PET-OMat-S (machine-learned potential) predicts that GaNiRuSc (F-43m) has a lowest ω_opt(Γ) (< 0 if imaginary) of 179.0 cm-1.
HSE06 hybrid DFT predicts that LaZn2As2 (P-3m1) has a lowest ω_opt(Γ) (< 0 if imaginary) of 80.90 cm-1.
DFT (PBEsol) predicts that Li2CsCl3 (Immm) has a lowest ω_opt(Γ) (< 0 if imaginary) of 57.88 cm-1.
CHGNet 0.3.0 (machine-learned potential) predicts that Ni2BaP2 (I4/mmm) ((001) biaxial strain, ε = +1.2%) has a lowest ω_opt(Γ) (< 0 if imaginary) of 65.44 cm-1.
MACE-MPA-0 (machine-learned potential) predicts that Hg2Zn2STe3 (R3m) has a lowest ω_opt(Γ) (< 0 if imaginary) of 22.03 cm-1.
DFT (PBEsol) gives ordered In0.75Al0.25N (Pm) a lowest ω_opt(Γ) (< 0 if imaginary) of 86.16 cm-1.
HSE06 hybrid DFT predicts that CdRb2F4 (I4/mmm) has a lowest ω_opt(Γ) (< 0 if imaginary) of 50.80 cm-1.
DFT (PBEsol) predicts that GaIn4AsP4 (R3m) has a lowest ω_opt(Γ) (< 0 if imaginary) of 35.45 cm-1, an average κL at room temperature of 18.81 W m-1 K-1, a κL (⊥ c, 300 K) of 21.04 W m-1 K-1 and an orientation-averaged phonon thermal conductivity at room temperature for isotopically pure material of 18.92 W m-1 K-1.